Compound  Symmetry  Case  Theory  Remark  Result
monoclinic Y2ScCu2AgO6  C2  -  LDA  doubtful: it includes the strain energy of another functional's geometry  formation energy -2.6 eV/atom
CaHf2Ir2  I4/mmm  on the lattice of CaNb2Ir2  PBEsol  -  resistivity at 300 K 33 μΩ cm
monoclinic AuAlS2 (gold aluminum sulfide)  C2  -  PBE0  -  calculated band gap 3.2 eV
CaCdZn2S4  Amm2  -1.5% uniaxial strain along [100]  HSE06  -  calculated band gap 2.7 eV
Sc4RhIn  P4/mmm  -  PBEsol  -  density of states within about 0.2 eV of the Fermi level 1.126 states/eV per atom; spin polarisation near the Fermi level 17.51 %; shear modulus (Hill average) 26.13 GPa; Young's modulus (Hill average) 70.27 GPa; elastic constant C11 119.7 GPa; elastic constant C12 52.50 GPa
orthorhombic TiAlAg2 intermetallic  Cmcm  -  PBEsol  -  bulk modulus 124 GPa
orthorhombic InAl3P2Bi2  Amm2  -  GAM  -  calculated band gap 0.0 eV
hexagonal CaMg6Sc intermetallic  P-6m2  in the CaMg6Y lattice  r²SCAN  -  resistivity at 300 K 19 μΩ cm
tetragonal NiZnSi (nickel zinc silicide)  P4_2/mmc  -  r²SCAN  -  density of states within about 0.2 eV of the Fermi level 0.465 states/eV per atom; Drude plasma energy (mean over directions) 6.647 eV; Drude plasma energy (in the basal plane) 6.976 eV; Drude plasma energy (along c) 5.935 eV; resistivity times mean free path, ρλ (mean over directions) 8.290 10⁻¹⁶ Ω m²; resistivity times mean free path, ρλ (in the basal plane) 8.061 10⁻¹⁶ Ω m²
BaAu2Bi2  P21/m  on the lattice of BaAu2Sb2  optB86b-vdW  -  density of states within about 0.2 eV of the Fermi level 0.321 states/eV per atom
orthorhombic PbSi3CGe3  Pmm2  +1.2% (100) biaxial strain  r²SCAN  -  lowest optical phonon at the zone centre (negative if imaginary) 79.95 cm⁻¹
Cu2Si  Immm  -  PET-OMAD-S (machine-learned potential)  -  volume 12 Å³/atom